Computed values

Formula, Symmetry, System, Functional, 50% thermal conductivity accumulation frequency [1/cm], 90% thermal conductivity accumulation frequency [1/cm]
melilite-type Ba2MgSi2O7, -, for T = 300 K, r2SCAN, 45, 296
CeVO4Cl, C2/m, at 300 K, r2SCAN, 52, 254
rhombohedral Sr3ScCrO6, "R-3c, no. 167", for T = 600 K, r2SCAN+U, 92, 344
ThTi2O6, C2/m, at 300 K, r2SCAN, 46, 341
monoclinic Sm2Ta2O7Cl2, "C2/m, no. 12", for T = 300 K, r2SCAN, 64, 239
hexagonal Mn2Ge, "P63/mmc, no. 194", for T = 300 K, r2SCAN, 100, 194
hexagonal CaAuAs, "P63/mmc, no. 194", for T = 300 K, r2SCAN, 38, 129
Sr2OTe, P4/nmm, at 600 K, r2SCAN+rVV10, 57, 157